Crystal	Symmetry	Method	Result
tetragonal Rb2SeI2Br4	I4/m	r2SCAN, of the electrons alone, at long wavelengths	n_max − n_min 0.266; refractive index (RI) 2.218
SrCu2SiAs	I4mm	r²SCAN	total magnetic moment per atom 0.00 μB per atom
tetragonal LaRePO	P4/nmm	a learned potential, on a structure that the potential relaxed and DFT didn't	volume after relaxation with a machine-learning interatomic potential instead of DFT 17.28 Å³ per atom; MLIP formation energy (MLIP-relaxed structure, no DFT relaxation) -1.937 eV/atom; MLIP energy above competing phases (MLIP-relaxed structure, no DFT relaxation) 49 meV atom⁻¹
trigonal Sr2YN2	P-3m1	PBEsol	total magnetic moment per atom 0.00 μB per atom